crystal, space group, system, method, azimuthally averaged tensile surface stress [N/m]
gamma-CuMoO4 (01-1) surface, -, terminated by 3 O over 3 Mo, r²SCAN, 0.5
La3In5 (111) surface, #63, terminated by La over La and 2 In, r²SCAN, 0.9
NiGe (10-11) surface, #194, terminated by half a plane of Ni over Ge, r²SCAN, -0.7
Y3Ir2 (001) surface, #140, terminated by half a plane of YIr over 4 Y, r²SCAN, 0.5
YRu3Si2 (0001) surface, #191, terminated by half a plane of YSi2 over 3 Ru, r²SCAN, 1.8
Tl3SbS4 (010) surface, #2, terminated by Tl over S, r²SCAN+rVV10, 0.1
monoclinic CuF2 (100) surface, #14, terminated by F over Cu, r²SCAN, 0.6
WNiP2 (0001) surface, #194, terminated by half a plane of Ni over P, r²SCAN, 2.9
Ta2P (010) surface, #58, terminated by Ta over TaP, r²SCAN, 2.1
TbCu4Au (110) surface, #216, terminated by half a plane of Cu over TbCu2Au, r²SCAN, 1.3
Ba3TaO6, C2/m, "(111) surface, ending in O over O, O and Ba", r²SCAN, 0.1
Ti3Ni4Zn (10-11) surface, #166, terminated by half a plane of Zn over Ni, r²SCAN, 2.1
Ca2ScTaO6, P21/m, "(10-1) surface, ending in CaO2 over Ca", r²SCAN, -0.2
Ba2VO(PO4)2 (100) surface, #15, terminated by O over O and Ba, r²SCAN+U, 1.1
KNaEuNbO5 (001) surface, #129, terminated by half a plane of K over O, r²SCAN, 0.0
SrCaSnN, Cmcm, "(001) surface, ending in SrCaSnN over SrCaSnN", r²SCAN, 1.5